DFT results

Crystal  Case  Functional  Remark  Result
cleavage of the Si–N bond of the silicon nitride cluster model Si(OH)₃-N(SiH₃)₂ by NH₃ in aqueous solution  3 added explicit waters, c(etchant) = 1 mol/L, along the associative path  LC-ωPBE-D3(BJ)/SMD//B3LYP-D4  this method missed its lab check; ωB97M-V's Si-N barriers are far below those from measured etch rates  maximum Gibbs energy rise from the reactants or any minimum to a later transition state at 25 °C 116.1 kJ/mol; log10 k (Eyring, per bond, k in s⁻¹, 25 °C, 1 M etchant) -7.5
the aqueous cleavage of the Si-O bond of Si(OH)3-OH by acid hydrolysis with H3O⁺  3 further explicit waters, etchant at 1 mol/L, an alternative to the lowest path found, associative path  ωB97M-V/C-PCM//B3LYP-D4  this method missed its lab check; probably too high, as the hydronium must stay beside the bond  maximum Gibbs energy rise from the reactants or any minimum to a later transition state at 25 °C 76.7 kJ/mol
Si(OH)₃-SiH₃ + HO₂⁻ reaction in water (Si–Si bond oxidation, silicon cluster model)  1 further explicit water, etchant at 1 mol/L, multistep oxidation  r2SCAN-D4/SMD//B3LYP-D4  this method missed its lab check; with so few waters the separated reactants lie too high, so the etchant seems too reactive  maximum Gibbs energy rise from the reactants or any minimum to a later transition state at 25 °C 23.4 kJ/mol; log10 k (Eyring, per bond, k in s⁻¹, 25 °C, 1 M etchant) 8.7
the aqueous cleavage of the Si-Cl bond of SiH3-Cl by water  3 further explicit waters, in pure water, associative path  LC-ωPBE-D3(BJ)/SMD//B3LYP-D4  this method missed its lab check  maximum Gibbs energy rise from the reactants or any minimum to a later transition state at 25 °C 22.1 kJ/mol; decadic logarithm of the Eyring–Polanyi rate per bond in s⁻¹ at 25 °C in neat water 8.9